According to PBEsol, CrMn2Al [P4/mmm] has a density of states within about 0.4 eV of the Fermi level of 0.898 states/eV per atom, a spin polarisation near the Fermi level of -41.57 % and a largest spin moment on one atom of 0.656 μB.